Simulation summary

DFT-LDA run on ordered Sn₀.₅Ge₀.₂₅Si₀.₂₅ (space group No. 160), +3% (0001) biaxial strain finished: energy relative to the unstrained structure = 18.68 meV per atom, direction-averaged in-plane stress σip (positive for tension) = 3.391 GPa
PET-OMat-S (machine-learned potential) run on B11 TiAu, +2.4% uniaxial deformation along [001] (remark: without LO-TO splitting) finished: top zone-centre optical mode = 273 cm-1
r2SCAN meta-GGA run on In₃Ga₃P₅As (space group No. 156) finished: volume = 23 A^3/atom
DFT-LDA run on CaPd₂Zn₂ (space group No. 139) finished: density of electronic states g(E) within roughly 0.2 eV on either side of the Fermi level = 0.354 states/eV per atom
DFT-LDA run on IrPt (space group No. 129) finished: volume = 14 A^3/atom
PET-OMAD-S (machine-learned potential) run on La₂YSn (space group No. 123) finished: ΔHf = -0.6 eV per atom
DFT (PBEsol) run on NbMn₄Cd (space group No. 216) finished: ΔHf = 0.0 eV per atom
PET-OMAD-S (machine-learned potential) run on SrCu₂O₄ (space group No. 53) finished: K0 = 75 GPa
DFT-LDA run on InN (space group P-6m2) finished: density of electronic states g(E) within roughly 0.2 eV on either side of the Fermi level = 0.216 states/eV per atom, mean Fermi velocity ⟨vF⟩ = 3.934 10⁵ m/s
DFT-LDA run on BaAl2S4 (space group Ama2) (remark: doubtful: it includes the strain energy of another functional's geometry) finished: ΔHf = -1.5 eV per atom
r2SCAN meta-GGA run on NbZr₂TiN₄ (space group No. 25) finished: theoretical electronic band gap = 0.0 eV
r2SCAN meta-GGA run on AuCuIn4 (space group I422) finished: room-temperature resistivity = 11 μΩ·cm
HSE06 hybrid DFT run on La₂Cu₂Zn (space group No. 71) finished: theoretical electronic band gap = 0.0 eV
HSE06 hybrid DFT run on ZrVAs (space group I4/mmm) (remark: without LO-TO splitting) finished: top zone-centre optical mode = 317 cm-1
r2SCAN meta-GGA run on ScCu₃Al₂O₆ (space group No. 164) finished: theoretical electronic band gap = 2.2 eV
r2SCAN+D3(BJ) run on ordered In₀.₅Ga₀.₅BiS (space group No. 8), [001]–[010] shear strain: +3.38% finished: min. optical phonon freq. at Γ (imag. as negative) = 44.22 cm-1
r2SCAN meta-GGA run on Ni₂InAuSn₂ (space group No. 115), at the lattice parameters of Cu₂InAuSn₂ finished: min. optical phonon freq. at Γ (imag. as negative) = 60.79 cm-1
r2SCAN+D3(BJ) run on Hf₂PtS₄Se₂ (space group No. 12) finished: min. optical phonon freq. at Γ (imag. as negative) = 39.18 cm-1
r2SCAN meta-GGA run on CaIrSn (space group No. 129), under 1.5 GPa pressure finished: density of electronic states g(E) within roughly 0.2 eV on either side of the Fermi level = 0.446 states/eV per atom
PBEsol+SOC run on Fe₂Pt₂Ga (space group No. 12) finished: total magnetic moment per atom = 1.1 μB per atom
HISS run on PbSn₄SeTe₄ (space group No. 107) finished: average electron effective mass = 0.23 m_e
PET-MAD-S 1.6 (machine-learned potential) run on Cs2SrCaCl6 (space group Fm-3m) finished: min. optical phonon freq. at Γ (imag. as negative) = -64.16 cm-1
MACE-MPA-0 (machine-learned potential) run on ordered Cu₂Si₀.₅Ge₀.₅S₂Te (space group No. 8) finished: ΔHf = -0.3 eV per atom
r2SCAN meta-GGA run on Hf₂Te (space group No. 139) finished: density of electronic states g(E) within roughly 0.2 eV on either side of the Fermi level = 0.638 states/eV per atom, mean Fermi velocity ⟨vF⟩ = 5.224 10⁵ m/s, free-carrier plasma energy averaged over all directions = 4.848 eV, ħω_p,ab = 4.644 eV, ħω_p,c = 5.232 eV, ρ0λ averaged over transport directions = 12.38 10⁻¹⁶ Ω m²
DFT (PBEsol) run on IrWO₅ (space group No. 38) finished: density of electronic states g(E) within roughly 0.2 eV on either side of the Fermi level = 0.239 states/eV per atom, G_Hill = 90.67 GPa, Hill Young's modulus EH = 239.8 GPa, polycrystalline Poisson's ratio ν (Hill average) = 0.322, polycrystalline longitudinal sound velocity = 6.426 km/s, transverse acoustic velocity vT in polycrystalline form = 3.292 km/s
DFT (PBEsol) run on TaNi₆Cd (space group No. 123) (remark: without LO-TO splitting) finished: top zone-centre optical mode = 261 cm-1
PET-OMAD-S (machine-learned potential) run on Pt₂Al₃ (space group No. 164) finished: volume = 16 A^3/atom
r2SCAN+D3(BJ) run on Cd₂Al₂Se₅ (space group No. 164) finished: reciprocal of the direction-averaged inverse hole effective mass = 0.735 m_e
HSE06 hybrid DFT run on SrMgCu₂Zn₂ (space group No. 164) (remark: without LO-TO splitting) finished: top zone-centre optical mode = 240 cm-1
r2SCAN+SOC run on AgCu₅ (space group No. 155), at the lattice parameters of RhCu₅ finished: density of electronic states g(E) within roughly 0.2 eV on either side of the Fermi level = 0.307 states/eV per atom
vdW-DF3-opt1 run on K₂HSBr (space group No. 11) finished: ΔHf = -1.3 eV per atom
DFT-LDA run on ZnIn₂GeN₄ (space group No. 121) finished: ΔHf = -0.4 eV per atom